[HSE06+D3(BJ)] triclinic CH7Al3O (P-1), keeping the CH7Ga3O lattice: calculated E_g (direct) = 3.065 eV
[r2SCAN50] orthorhombic ZnAg2Cl4 (Aem2): calculated E_g (direct) = 6.151 eV
[HSE06] trigonal LuCaLiF6 (P3), under uniaxial strain of -0.8% in the [1-100] direction: calculated E_g (direct) = 10.29 eV
[PBEsol0] orthorhombic TiScNO2 (Imma): calculated E_g (direct) = 1.532 eV, 50th-percentile optical transition energy = 6.022 eV
[GFN1-xTB (tight binding)] 3R-MoS2 (R3m), +2.25% shear strain between [11-20] and [0001] (remark: doubtful: it relaxed to a cell whose proportions differ from the given one's by over 8%): calculated E_g (direct) = 1.377 eV
[LAK] SnPb5O8 (P-1): calculated E_g (direct) = 3.063 eV
[GLLB-SC] Cs2PdHgBr6 (I4/mmm), -3% uniaxial strain along [100]: calculated E_g (direct) = 2.679 eV
[MS1] trigonal CaAt2 (P-3m1), (0001)-plane biaxial strain: +1%: calculated E_g (direct) = 3.541 eV